First-principles data

Ga5InN6 [P3m1, No. 156] was studied in r²SCAN0, where its computed direct band gap equals 2.758 eV.
Within DFT (LDA), GaAl [R-3m] (+1.5% shear strain between [1-100] and [0001]) is found to have a DOS near EF (about ±0.2 eV) of 0.393 states/eV per atom, an average Fermi velocity of 14.25 10⁵ m/s, an E_strain of -0.004 meV per atom and a shearing stress of -0.004 GPa.